1. non-crystalline Te58Ge42: r2SCAN+rVV10 (remark: a learned potential made the glass) volumetric mass density 5.574 g cm⁻³, Young's modulus 28.9 GPa, average coordination number Z 2.82, mean bond length 2.712 Å, formation energy 0.0541 eV per atom
2. non-crystalline Sb45Se38Ge17: r2SCAN+rVV10 (remark: a learned potential made the glass) volumetric mass density 5.417 g cm⁻³, Young's modulus 27.3 GPa, average coordination number Z 2.88, mean bond length 2.669 Å, formation energy -0.0552 eV per atom
3. non-crystalline Te74Si21Se5: r2SCAN+rVV10 (remark: a learned potential made the glass) volumetric mass density 4.849 g cm⁻³, Young's modulus 17.3 GPa, average coordination number Z 2.48, mean bond length 2.608 Å, formation energy 0.0201 eV per atom
4. amorphous La67Mg23Hf10 oxide: r2SCAN+rVV10 (remark: a learned potential made the glass) volumetric mass density 6.151 g cm⁻³, Young's modulus 91.9 GPa, average coordination number of the cations 6.03, mean bond length 2.348 Å, formation energy -3.51 eV per atom
5. non-crystalline SiO2–La2O3–ZrO2 (74.4 mol% SiO2, 11.1 mol% La2O3, 14.4 mol% ZrO2): r2SCAN+rVV10 (remark: a learned potential made the glass) volumetric mass density 3.613 g cm⁻³, Young's modulus 77.8 GPa, average coordination number of the cations 4.87, mean bond length 1.965 Å, formation energy -3.21 eV per atom
6. amorphous Sn65In24Zn11 oxide: r2SCAN+rVV10 (remark: a learned potential made the glass) volumetric mass density 6.579 g cm⁻³, Young's modulus 118 GPa, average coordination number of the cations 5.72, mean bond length 2.085 Å, formation energy -1.74 eV per atom
7. non-crystalline SiO2–B2O3–Al2O3 (74.2 mol% SiO2, 15.1 mol% B2O3, 10.7 mol% Al2O3): r2SCAN+rVV10 (remark: a learned potential made the glass) volumetric mass density 2.163 g cm⁻³, Young's modulus 57.3 GPa, average coordination number of the cations 3.77, mean bond length 1.593 Å, formation energy -2.88 eV per atom
8. non-crystalline La0.64Hf0.16Al0.12Si0.08O1.37N0.17: r2SCAN+rVV10 (remark: a learned potential made the glass) volumetric mass density 6.264 g cm⁻³, Young's modulus 91.5 GPa, average coordination number of the cations 6.00, mean bond length 2.326 Å, formation energy -3.39 eV per atom
9. amorphous Si68B21Sr11 oxide: r2SCAN+rVV10 (remark: a learned potential made the glass) volumetric mass density 2.484 g cm⁻³, Young's modulus 61.4 GPa, average coordination number of the cations 4.09, mean bond length 1.746 Å, formation energy -2.93 eV per atom
10. non-crystalline SiO2–SrO–P2O5 (70.1 mol% SiO2, 26.8 mol% SrO, 3.1 mol% P2O5): r2SCAN+rVV10 (remark: a learned potential made the glass) volumetric mass density 2.928 g cm⁻³, Young's modulus 61.0 GPa, average coordination number of the cations 4.62, mean bond length 1.970 Å, formation energy -3.06 eV per atom
11. non-crystalline HfO2–SiO2–TiO2–Al2O3 (52.3 mol% HfO2, 25.6 mol% SiO2, 19.5 mol% TiO2, 2.6 mol% Al2O3): r2SCAN+rVV10 (remark: a learned potential made the glass) volumetric mass density 6.364 g cm⁻³, Young's modulus 124 GPa, average coordination number of the cations 5.52, mean bond length 1.976 Å, formation energy -3.41 eV per atom
12. amorphous Hf37Ti37Al26 oxide: r2SCAN+rVV10 (remark: a learned potential made the glass) volumetric mass density 6.139 g cm⁻³, Young's modulus 141 GPa, average coordination number of the cations 5.76, mean bond length 1.989 Å, formation energy -3.44 eV per atom